* molybdenum (Mo) (Im3̄m), complex of off-centre F_Mo with one H interstitial, 108-site cell, pair separation 2.33 Å, 2 common host neighbours, F with 5 and H with 4 Mo neighbours: r2SCAN closest H-Mo contact 1.85 Å